DFT results

With r2SCAN, we obtain for tetragonal HfInN2 [P4/nmm] an electronic density of states near the Fermi level (within about 0.4 eV) of 0.167 states/eV per atom.

With r2SCAN, we obtain for Ag substituting for Pt in PtAu2Cu4 [I4/mmm] (1 in 4) an electronic density of states near the Fermi level (within about 0.4 eV) of 0.302 states/eV per atom.

Calculations on a Bi_Te center (next to 2 Cu and 2 Zr) in monoclinic Cu2ZrTe3 [C2/m] (1 of 12 replaced) with r2SCAN+SOC yield an electronic density of states near the Fermi level (within about 0.4 eV) of 0.217 states/eV per atom.

Calculations on a neutral Vac_Ca center in trigonal Ca3AuAl3Ge2 [P31m] (calculated in a cell of 27 atoms) with r2SCAN yield an electronic density of states near the Fermi level (within about 0.4 eV) of 0.272 states/eV per atom.

Calculations on orthorhombic black P with r2SCAN+D3(BJ) yield an electronic density of states near the Fermi level (within about 0.4 eV) of 0.042 states/eV per atom, a Hill-averaged shear modulus G_H of 23.06 GPa, a modulus of elasticity (Hill average) of 56.75 GPa and a polycrystalline Poisson's ratio ν (Hill average) of 0.230. Experimentally, P (Cmce) has a Young's modulus of 46 GPa (black phosphorus, suspended few-layer flakes 4-30 nm thick, in high vacuum, AFM nanoindentation). Experimentally, P (white, I-43m) has a shear modulus of 1.77 GPa and a Poisson's ratio of 0.335.

Calculations on H substituting for O (next to 1 Cu) in Ca2CuO3 [Immm] (6.67% H) with HISS (remark: doubtful: the cell isn't fully relaxed) yield an electronic density of states near the Fermi level (within about 0.4 eV) of 0.079 states/eV per atom.

Calculations on a neutral Vac_La center in tetragonal La2Ag4InGa3 [P-4m2] (calculated in a cell of 30 atoms) with HSE06 yield an electronic density of states near the Fermi level (within about 0.4 eV) of 0.456 states/eV per atom.

Calculations on Ga3AlNP3 [R3m] with optPBE-vdW yield an electronic density of states near the Fermi level (within about 0.4 eV) of 0.076 states/eV per atom.

Calculations on ZrNi2 [Fd-3m] with r2SCAN+rVV10 yield an electronic density of states near the Fermi level (within about 0.4 eV) of 0.964 states/eV per atom.

With LDA, we obtain for Sc substituting for Nb in NbVGe2Sb2 [P4mm] (1 in 4) an electronic density of states near the Fermi level (within about 0.4 eV) of 0.430 states/eV per atom.

With r2SCAN+D3(BJ), we obtain for rhombohedral In3Se4 [R-3m] an electronic density of states near the Fermi level (within about 0.4 eV) of 0.172 states/eV per atom.

Calculations on tetragonal La2Pd2PAsO2 [P4mm] with rev-vdW-DF2 yield an electronic density of states near the Fermi level (within about 0.4 eV) of 0.396 states/eV per atom.